Formula  Symmetry  Method  Polycrystalline shear modulus in the Voigt-Reuss-Hill approximation [GPa]  VRH Young's modulus [GPa]  Elastic stiffness constant C11 [GPa]  Elastic stiffness constant C12 [GPa]  Elastic stiffness constant C13 [GPa]  Elastic stiffness constant C33 [GPa]
Au3Cu2  R-3m  EAM (force field)  33.94  94.72  215.3  132.8  113.7  209.5